Calculated properties

polar o-phase (Pca21) Hf0.5Zr0.5O2 (001) layer between two grounded Si-terminated WSi2 (001) contacts, 8 cation planes thick, ordered alloy, tetragonal WSi2 strained to fit the film, abrupt single-domain model, polarization counted from cubic fluorite, polarized from bottom to top, with one O moved from the film's outermost layer into the electrode at the bottom interface, one per 53 Å², neutral cell, planes counted from the interface that the polarization points away from | r2SCAN+rVV10 (remark: not checked against measurements) | cation ⟨q_Bader⟩ in cation layer 7 2.66 e | cation ⟨q_Bader⟩ in cation layer 8 2.40 e
a shorted capacitor of wurtzite Al0.67Sc0.33N (0001) between Al(111) electrodes, 8 cation planes thick, ordered alloy with zigzag chains of the rarer cation, fcc Al strained to fit the film, abrupt single-domain model, with 1/3 F added for each outermost cation at its top interface, polarized away from the top interface, planes counted from the interface that the polarization points away from | r2SCAN+rVV10 (remark: not checked against measurements; an electrode reconstructed) | cation ⟨q_Bader⟩ in cation layer 7 2.23 e | cation ⟨q_Bader⟩ in cation layer 8 2.07 e
short-circuited TiN(111)/wz-AlN(0001)/TiN(111) heterostructure with each electrode terminated by its Ti plane, monodomain film of 8 cation layers, rocksalt TiN electrodes strained to the film lattice, sharp interfaces, layer index increasing along P | r2SCAN+rVV10 (remark: not checked against measurements) | cation ⟨q_Bader⟩ in cation layer 7 2.40 e | cation ⟨q_Bader⟩ in cation layer 8 1.46 e
ferroelectric Pca2_1 ZrO2(001) film sandwiched between V(110) electrodes under short-circuit conditions, 8 cation planes thick, bcc V strained to fit the film, abrupt single-domain model, polarization counted from cubic fluorite, planes counted from the interface that the polarization points away from | r2SCAN+rVV10 (remark: not checked against measurements) | cation ⟨q_Bader⟩ in cation layer 7 2.65 e | cation ⟨q_Bader⟩ in cation layer 8 2.05 e
(001)-oriented polar orthorhombic Hf0.5Zr0.5O2 (space group Pca2_1) between short-circuited nitrogen-terminated MoN(0001) electrodes, 8 cation planes thick, ordered alloy, NiAs-type MoN strained to fit the film, abrupt single-domain model, polarization counted from cubic fluorite, planes counted from the interface that the polarization points away from | r2SCAN+rVV10 (remark: not checked against measurements; the electrode is strained by up to 8.1%; an electrode reconstructed) | cation ⟨q_Bader⟩ in cation layer 7 2.66 e | cation ⟨q_Bader⟩ in cation layer 8 2.60 e
(001)-oriented polar orthorhombic Hf0.5Zr0.5O2 (space group Pca2_1) between short-circuited titanium-terminated TiN(111) electrodes, 8 cation planes thick, ordered alloy, rock-salt TiN strained to fit the film, abrupt single-domain model, polarization counted from cubic fluorite, polarized from bottom to top, with one O vacancy between cation planes 6 and 7 from the bottom, on a site that is threefold in the bulk, one per 79 Å², neutral cell, planes counted from the interface that the polarization points away from | r2SCAN+rVV10 (remark: not checked against measurements; the film became distorted at an interface) | cation ⟨q_Bader⟩ in cation layer 7 2.40 e | cation ⟨q_Bader⟩ in cation layer 8 1.97 e
short-circuited SrVO3(001)/wurtzite AlN(0001)/SrVO3(001) capacitor with VO2-terminated electrodes, 8 cation planes thick, cubic perovskite SrVO3 strained to fit the film, abrupt single-domain model, planes counted from the interface that the polarization points away from | r2SCAN+rVV10 (remark: not checked against measurements; an electrode reconstructed) | cation ⟨q_Bader⟩ in cation layer 7 2.40 e | cation ⟨q_Bader⟩ in cation layer 8 2.41 e
a shorted capacitor of tetragonal (P4mm) BaTiO3 (001) between Ag(001) electrodes, 17 cation planes thick, ending in TiO2, fcc Ag strained to fit the film, abrupt single-domain model, planes counted from the interface that the polarization points away from | r2SCAN+rVV10 (remark: not checked against measurements) | cation ⟨q_Bader⟩ in cation layer 7 2.29 e | cation ⟨q_Bader⟩ in cation layer 8 1.56 e | cation ⟨q_Bader⟩ in cation layer 9 2.28 e | cation ⟨q_Bader⟩ in cation layer 10 1.56 e | cation ⟨q_Bader⟩ in cation layer 11 2.27 e | cation ⟨q_Bader⟩ in cation layer 12 1.56 e
polar o-phase (Pca21) Hf0.5Zr0.5O2 (001) layer between two grounded Si-terminated CoSi2 (001) contacts, 10 cation planes thick, ordered alloy, fluorite-type CoSi2 strained to fit the film, abrupt single-domain model, polarization counted from cubic fluorite, planes counted from the interface that the polarization points away from | r2SCAN+rVV10 (remark: not checked against measurements; the electrode is strained by up to 5.1%) | cation ⟨q_Bader⟩ in cation layer 7 2.67 e | cation ⟨q_Bader⟩ in cation layer 8 2.67 e | cation ⟨q_Bader⟩ in cation layer 9 2.66 e | cation ⟨q_Bader⟩ in cation layer 10 2.30 e
wurtzite-phase ZnO(0001) layer between two aluminum (111) contacts held at the same potential, 8 cation planes thick, fcc Al strained to fit the film, single domain, planes counted from the interface that the polarization points away from | r2SCAN+rVV10 (remark: not checked against measurements; an electrode reconstructed; an interface reacted) | cation ⟨q_Bader⟩ in cation layer 7 0.98 e | cation ⟨q_Bader⟩ in cation layer 8 -0.23 e
a shorted capacitor of wurtzite Al0.67Sc0.33N (0001) between Pt(111) electrodes, 8 cation planes thick, ordered alloy with zigzag chains of the rarer cation, fcc Pt strained to fit the film, abrupt single-domain model, with 1/3 N removed for each outermost cation at its top interface, polarized away from the top interface, planes counted from the interface that the polarization points away from | r2SCAN+rVV10 (remark: not checked against measurements) | cation ⟨q_Bader⟩ in cation layer 7 2.23 e | cation ⟨q_Bader⟩ in cation layer 8 2.18 e
short-circuited Pt(001)/PbTiO3(001)/Pt(001) capacitor with a tetragonal P4mm film, 25 cation planes thick, ending in TiO2, fcc Pt strained to fit the film, abrupt single-domain model, planes counted from the interface that the polarization points away from | r2SCAN+rVV10 (remark: not checked against measurements) | cation ⟨q_Bader⟩ in cation layer 7 2.29 e | cation ⟨q_Bader⟩ in cation layer 8 1.43 e | cation ⟨q_Bader⟩ in cation layer 9 2.29 e | cation ⟨q_Bader⟩ in cation layer 10 1.43 e | cation ⟨q_Bader⟩ in cation layer 11 2.29 e | cation ⟨q_Bader⟩ in cation layer 12 1.43 e